DFT results

AlB2-type TaB2 (space group P6/mmm) by LDA -> density 12.67 g/cm³, states at Fermi level 0.31 per eV per atom [measured: density = 12.6 g/cm³ (AlB2 type, X-ray density)]